Calculated properties

- SrAg2Te2 (space group I4/mmm): DFT-LDA lowest zone-centre optic mode frequency (negative when imaginary) 68.86 cm-1